Compound	Space group	Case	Method	Average volume per atom [Å³/atom]
Al4P3Sb	Amm2	+1% uniaxial strain along [100]	vdW-DF3-opt2	22.8